DFT results

ScInSiGeO7 (P1, no. 1) | HSE06 (remark: doubtful: it includes the strain energy of another functional's geometry) | energy of mixing from ScInGe2O7 and ScInSi2O7 in the C2 structure 5.803 meV/atom
Zr2HfNbO8 (I-42m) | SevenNet-0 (machine-learned potential) (remark: doubtful: the cell and its end members may not have kept one structure) | energy of mixing from ZrNbO4 and ZrHfO4 in the P-4m2 structure 6.802 meV/atom
O'3-NaNiO2, (100) facet, thickness t = 10.0 Å | vdW-DF-cx (remark: doubtful) | density of states within about 0.2 eV of the Fermi level 0.234 states/eV per atom | spin polarisation near the Fermi level -42.66 %
LiAg3 (Fm-3m, no. 225) | PET-OMAD-S (machine-learned potential) (remark: doubtful: the cell and its end members may not have kept one structure) | energy of mixing from Li and Ag in the Im-3m structure -131.0 meV/atom
LuScSbBi (R3m, no. 160) | PBE | formation energy -0.84 eV/atom
AgFeAs (P4/nmm, no. 129) | PBEsol | lattice constant a 3.838 Å | lattice constant c 6.006 Å
CuInO2 (P3m1, no. 156) | PBE | formation energy -0.85 eV/atom
Cd3SeTe2 (I-4m2, no. 119), (100) facet, thickness t = 6.7 Å | PBEsol | mean distance to the nearest neighbour 2.683 Å | distance between the film's outermost nuclei 5.002 Å | shortest distance between two atoms 2.596 Å
Al3InGaP3As2 (Pm) | LDA | hole mass (harmonic mean over directions) 0.287 m_e
NiCu2Al (F-43m, no. 216) | EAM (force field) (remark: without LO-TO splitting) | highest zone-center phonon frequency 278 cm-1
InAl3Ga2N6 (Cm, no. 8) | PBE | volume 11.8 Å³/atom
CoPdSi2 (P21/m, no. 11), (010) facet, thickness t = 4.9 Å | PBE | density of states within about 0.2 eV of the Fermi level 0.569 states/eV per atom
ScLiSn (F-43m, no. 216), neutral Sn on the Sc site, relative to the pure elements, supercell of 24 atoms | PBEsol (remark: doubtful: it includes the strain energy of another functional's geometry) | formation energy 1.20 eV
MoAs2 (C2/m, no. 12), (100) facet, thickness t = 15.8 Å | PBEsol | surface energy 1.35 J/m2
In2ScAlO4 (P-3m1, no. 164), neutral In on the Sc site, relative to the pure elements, supercell of 32 atoms | PW91 (remark: doubtful: it includes the strain energy of another functional's geometry) | formation energy 5.46 eV
ZrTaC2 (R-3m, no. 166), (10-10) facet, thickness t = 3.7 Å | PBEsol | work function 3.24 eV